Computed values

O4TaV (space group I4_1md) / SCAN / magnetic moment per atom: 0.33 Bohr magnetons per atom